We ran r2SCAN+rVV10 on CuPtS$_4$ (C2/c) and found that its S–S nearest-neighbor distance is 2.09 Å, its shortest Cu–S bond length is 2.25 Å and its shortest Pt–S bond length is 2.28 Å.